DFT results

crystal; space group; system; theory; calculated band gap [eV]
monoclinic AgLaSTe; P2_1/c; +1.6% biaxial (010) strain at constant perpendicular cell length; PBE0@PBE; 2.20